PET-OMAD-S (machine-learned potential) run on gamma-CuBr, +1% uniaxial strain along [111] finished: strain-induced change in total energy = 0.302 meV/atom, σ (uniaxial, tension positive) = 0.442 GPa